## pseudomorphic Ag film on Nb(110)
r2SCAN+rVV10 results
remark: this method missed its lab check on wetting
energy cost per film atom of growing monolayer 1 from strain-free bulk metal (negative when wetting is favoured): -0.34 eV
layer-resolved formation energy per atom, ML 2, relative to unstrained bulk metal: -0.08 eV
layer-resolved formation energy per atom, ML 3, relative to unstrained bulk metal: 0.06 eV
change in surface energy on adding the first monolayer, relative to the bulk metal: -0.70 J/m²
E_b(1 ML) = (E_slab + N E_atom − E_ML/slab)/N: 3.51 eV
subsurface burial energy of the first monolayer, per atom (negative if burial is favored): 1.15 eV

## monoclinic (P21/c) ZrO2 with In on 6.25% of the cation sites and compensating vacancies on 1.56% of the O sites, clamped to the polar phase's (001) plane at 0% biaxial strain, in its own lowest orientation, one quasi-random Zr30In2O63 cell
DFT-LDA results
remark: not checked against measurements
mean static dielectric constant at fixed strain: 19.1
out-of-plane static permittivity at fixed strain, long axis along the film normal and twofold axis in plane: 16.0
one third of the trace of the optical dielectric tensor: 5.26
lowest principal clamped static permittivity ε^S: 15.7
intermediate principal clamped static permittivity ε^S: 20.3
largest principal low-frequency dielectric constant, clamped (fixed strain): 21.3

## Si0.5Ge0.5(100)-(2×1) slab with one Cl adsorbed on each atom of the surface dimers, PCl3 adsorbed, A = 1.22 nm² per cell
ωB97M-V//r2SCAN+rVV10 results
remark: not checked against measurements; one random arrangement of the alloy
E_ads of the molecule (negative = bound): -0.35 eV

## homogeneous gas-phase ligand metathesis MoCl4 + SiH3N(CH3)2 → Mo(N(CH3)2)Cl3 + SiH3Cl
r2SCAN-D4//ωB97X-D3(BJ) results
remark: not checked against measurements
Δ‡H at 298 K (triplet PES, referenced to separated reactants): -7.7 kJ mol⁻¹